amorphous In-Ga-Zn oxide (In:Ga:Zn = 1:4:1), O atom (bonded to 2 In and 2 Ga; 3.39 Å from the defect) at an O vacancy (charge 0; the missing O was bonded to 3 In and 1 Ga; nearest metals Ga at 1.6 Å, In at 1.8 Å, In at 2.6 Å, In at 2.7 Å and Ga at 3.2 Å) | LAK on r2SCAN geometries (remark: such values missed their lab check; a learned potential made the glass) | ¹⁷O quadrupole coupling constant (C_Q): -2.27 MHz
the intermediate in the aqueous cleavage of the Cd-Te bond of Cd(OH)(H2O)2-TeH (a cluster model of CdTe) by HBr, 3 further explicit waters, etchant at 1 mol/L, its parts already together, a path on which the metal first binds the new group; at this point: with the bond whole and a new group other than water on the metal | B3LYP-D4/C-PCM | Cd–Te distance to the leaving group: 2.747 Å | new-bond length d(Cd–Br): 2.631 Å | angle of the new bond relative to the bond to the leaving group: 136 °
(V_N + S) near the interface of polar-oriented GaN with overlying Si3N4, interface 1 (Si3N4 on Ga-polar GaN(0001)), 1.4 Å into the GaN | hybrid DFT (HSE06) (remark: one site in one model) | net spin magnetic moment in charge state +1: 0.00 Bohr magnetons | shortest bond distance from the S atom, to a neighbouring Ga, charge state +1: 2.235 Å | Q(S) from IAO analysis, charge state +1: -0.14 e
α-alumina, O-site F adjacent to an O vacancy, total magnetization (μB): 0 for q = +3, 1 for q = +2, metastable minimum for q = +2 | HISS (remark: the pair isn't bound at some charges) | generalized coordinate change ΔQ, charge states +3/+2: 2.12 amu^½ Å | max. atomic displacement, +3/+2: 0.23 Å
near-interface C_O after H addition in a stack of amorphous Al2O3 on (001)-oriented bixbyite In2O3, 0.4 Å from interface 1 on the amorphous Al2O3 side | TASK (remark: one site in one model; a metastable level in HSE06; the passivant doesn't stay bonded at the defect; a nearby site is lower; a lower state of another sort isn't counted; includes a wider rearrangement of the stack; an unsure charge correction; its depth differs with its charge; the same calculation in HSE06 missed its lab check) | ε(+7/+6) relative to the valence band maximum of bixbyite In2O3: 1.42 eV
product complex of the gas-phase ligand exchange Ir(acac)(cod) + AlI3 → Ir(cod)I + Al(acac)I2, singlet; acac: acetylacetonate, cod: 1,5-cyclooctadiene | ωB97M-V//ωB97X-D3(BJ) (remark: not checked against measurements) | ΔH_298 with respect to the isolated reactants: -249.6 kJ mol⁻¹
clean (111) surface of palladium, C atom (bonded to 3 H and Si; one of 2 alike) of intact adsorbed SiMe2(NMe2)2, areal coverage of 0.95 per square nanometer | PBEsol ΔSCF on r2SCAN+rVV10 geometries (remark: its lab check passed, but had no case like this) | C 1s BE (vs. EF, one-point calibration to experiment): 284.16 eV
Si-site B complexed with H in the vicinity of the interface between SiO2 and basal-plane 4H-SiC, 3.7 Å deep in 4H-SiC, interface 1, Si-face (0001) 4H-SiC/SiO2 | DFT (r2SCAN) (remark: one site in one model; shallow levels aren't counted) | stable charge state across the 4H-SiC band gap: 0.00 e
reaction Co(tmeda)Cl* → Co(tmeda)* + Cl* on Co/Si-terminated CoSi2(110), tmeda: tetramethylethylenediamine | harmonic transition-state theory on optB88-vdW//rev-vdW-DF2 (remark: the same calculation in rev-vdW-DF2 missed its lab check on barriers; only an estimate, as no saddle converged) | log10 of the rate constant of the forward reaction in s⁻¹ at 200 °C: 10.9 | log10 of the rate constant of the forward reaction in s⁻¹ at 300 °C: 11.2 | log10 of the rate constant of the forward reaction in s⁻¹ at 400 °C: 11.4 | log10(k_rev/s⁻¹) at 300 °C, per site at unit coverages: 7.1
Ge(100)-(2×1), with one H on each dimer atom, reaction Ge-H* + Si2Cl6 → Ge-Si(SiCl3)Cl2* + HCl (ligand exchange on a hydrogen-ended surface; SiCl3 = trichlorosilyl), 1.28 nm² cell | r2SCAN+rVV10 | product-state bond length of the newly formed Si–Ge bond: 2.37 Å
polar orthorhombic (Pca21) Hf0.5Zr0.5O2 with Ga on 3.12% of the cation sites and P on 3.12% of the cation sites, stress-free, single Hf15Zr15GaPO64 special quasirandom structure, lowest-barrier path found without constraints for polarization reversal in 32 formula units | r2SCAN+rVV10 (remark: not checked against measurements) | energy barrier to polarisation reversal, ΔEb: 22.2 meV per formula unit
an α-In2Se3-type monolayer of AlGaSe3 (Se-Al-Se-Ga-Se from the bottom), the polar form is the one with its fourfold metal below, in the reversed form with its fourfold metal above, on the polar form's lattice | r2SCAN+rVV10 (remark: not checked against measurements) | computed E_gap: 1.6 eV
a-In-Ga-O (cation ratio In:Ga = 2:1), Ga atom (bonded to 5 O at 1.85 to 2.29 Å), pristine, quenched model 4 | HSE06 on r2SCAN geometries (remark: such values missed their lab check; a learned potential made the glass) | C_Q(⁷¹Ga): 20.2 MHz
reaction of SiH2(GeH3)–GeH3 (model compound for SiGe) with HF and the H3O⁺ ion that cleaves the Si–Ge linkage in water, extra explicit H2O: 3, etchant: 1 mol/L, preassociated, mechanism: associative, path: alternative to lowest found | r2SCAN-D4/SMD//B3LYP-D4 (remark: this method missed its lab check; rough, as a constrained structure stands in for a saddle; ωB97M-V's barriers for Ge and SiGe are far above those from measured etch rates) | free energy of activation ΔG_act (25 °C, max. rise from reactants or any prior minimum): 135.8 kJ mol⁻¹
SiO2(101) (α-cristobalite, single SiOH: 4.9 nm⁻²), Cl atom (bonded to 2 Al) of intact adsorbed [AlMe2Cl]2, areal coverage of 0.61 per square nanometer | r2SCAN ΔSCF on r2SCAN+rVV10 geometries (remark: its lab check passed, but had no case like this; partly dissociated, with a bond stretched by over 18%) | BE(Cl 2p3/2) relative to E_vac of the surface prior to adsorption (single-line experimental calibration): 205.30 eV
clean (0001) surface of ruthenium, band of the C-H stretch of CH bonded to two C and O (one mode per cell) at the reacting site after the step AlMe2(OiPr) → AlMe(OiPr)* + Me*, 1.0 nm² per periodic cell | rev-vdW-DF2 (remark: such values missed their lab check in r2SCAN+rVV10; the product may have lower forms) | harmonic frequency: 2796 cm-1
a-Ga-Zn-O (cation ratio Ga:Zn = 1:1), O atom (neighbours Ga at 1.82 Å (which has 3 O), Ga at 1.89 Å (4 O), Zn at 1.93 Å (3 O); 2.92 Å from the defect) at an O vacancy (charge +2; the missing O was bonded to 2 Ga and 2 Zn; nearest metals Ga at 2.5 Å, Zn at 2.6 Å, Zn at 3.0 Å, Ga at 3.1 Å and Zn at 3.1 Å) | r2SCAN with a full core hole (remark: such values missed their lab check; a learned potential made the glass) | change in oxygen K-edge X-ray absorption onset energy from that of the same atom without the defect: -0.15 eV | ΔE_centroid (O K-edge XAS, relative to the same atom without the defect): -0.01 eV
O/ZrN(100) with 9.5 O atoms nm⁻² adsorbed on the originally clean surface, 0.84 nm² slab cell | rev-vdW-DF2//r2SCAN+rVV10 (remark: a rebuilt layer, which a real surface needn't reach; the slab may be too thin) | E_vac − EF: 5.05 eV | ΔΦ relative to the unmodified surface: 2.32 eV
cubic calcium fluoride, H at an interstitial site, net spin moment: 1 μB for charge 0, 0 μB for charge -1 | hybrid DFT (HSE06) (remark: one charge is never the lowest (negative U); such values missed their lab check) | 0 K emission peak width (FWHM) for capture of a CBM electron by the 0 charge state: 0.72 eV | emission linewidth at 0 K for hole capture by the -1 charge state: 0.74 eV
surface step CH3C(CH3)NCCH2* → CH3CCH3* + CH2CN* on aluminum/copper-terminated η2-CuAl(001), cell axes b < c < a | rev-vdW-DF2 (remark: not checked against measurements) | surface reaction energy ΔE, each adsorbate in its own cell: -0.25 eV
InGaZnO4 in a low-density amorphous state at 5.53 g/cm³, In atom (neighbours O at 2.09, 2.12, 2.13, 2.16 and 2.26 Å; H at 2.34 Å; nearest metal Ga at 3.02 Å; 2.34 Å from the defect) at an O vacancy holding one H (charge 0; as H on metal; the missing O was bonded to 2 In, 1 Ga and 1 Zn; nearest metals Ga at 1.8 Å, In at 2.0 Å, In at 2.5 Å, Zn at 2.6 Å and In at 3.2 Å) | HSE06 on r2SCAN geometries (remark: a learned potential made the glass; this form is never the stable one in HSE06) | integrated s spin density within the atom's PAW sphere: 0.002 electrons | p-orbital spin population in the atom's PAW sphere: 0.002 electrons | local d spin magnetization in the PAW sphere: 0.002 electrons
tungsten trioxide [P21/c], W-site Rh | DFT (r2SCAN) | Bader charge on Rh for defect charge state q = +1: 2.06 e | Bader charge on Rh for defect charge state q = 0: 2.09 e | Bader charge on Rh for defect charge state q = -1: 1.99 e | Bader charge on Rh for defect charge state q = -2: 1.86 e | Bader charge on Rh for defect charge state q = -3: 1.72 e
SiH3CH3(a) → SiH2CH3(a) + H(a) on Si-terminated t-MoSi2(112) predosed to a coverage of 6.5 Br atoms/nm², slab cell with a surface area of 1.24 nm² | harmonic transition-state theory on optB88-vdW//rev-vdW-DF2 (remark: the same calculation in rev-vdW-DF2 missed its lab check on clean surfaces' barriers; the surface itself rearranges; the layer rearranges into a higher form than its reference, and a lower one may exist; the layer has a lower arrangement that the search missed) | log10(k_rev/s⁻¹) at 300 °C, per site at unit coverages: 1.4
MoSe2 (2H polytype, P63/mmc) containing 6.7×10²⁰ Ru atoms per cm³ on 4.17% of its Mo lattice sites, no SOC, bulk layered, periodic neutral dopants at the undoped r2SCAN+rVV10 lattice constants, mm2 site | r2SCAN on r2SCAN+rVV10 geometries (remark: not checked against measurements; another form is close in energy, and other methods may prefer it; other states lie between the host-like edges) | computed doped-minus-undoped band gap difference using the host-like band edges: 0.067 eV